First-principles data

α-cristobalite SiO2(101) with 4.9 single silanols per nm², band of the C-H stretch of CH bonded to two C and Hf (5 modes per cell) at the reacting site before the step O-Hf(C5H5)(NMe2)(OH)* + H2O → O-Hf(C5H5)(OH)2* + HNMe2 (earlier: HfCp(NMe2)3 binds at O-H and loses NMe2 as HNMe2, then H2O replaces the grafted group's NMe2 with OH, releasing HNMe2), 1.6 nm² cell by rev-vdW-DF2 → mean bond length ⟨r⟩ of the stretching bonds 1.090 Å